Computed values

oxygen-deficient brookite TiO₂ with 1 O vacancy and 2 Ti-site In per 16 f.u., most stable configuration found, fully relaxed cell
functional: DFT (LDA)
remark: the same calculation in r2SCAN+rVV10 missed its lab check; the rutile cell can't hold a distortion that may lower it; these methods wrongly put other TiO2 phases below rutile; the brookite cell's phonons weren't tested
E_rel (rutile reference): -22.9 meV per formula unit